GaN (gallium(III) nitride), substitutional Rh on the Ga site (Rh<sub>Ga</sub>), charge 0, spin 1, about C3v symmetry, nucleus: Ga with 4 N at 1.94 to 1.96 Å, 3.15 Å from the atom with the most spin, mean of 3 alike | r2SCAN on HSE06 geometries | ⁶⁹Ga nuclear quadrupole coupling eQV_zz/h: -3.18 MHz | Voronoi spin population of the atom: 0.000 electrons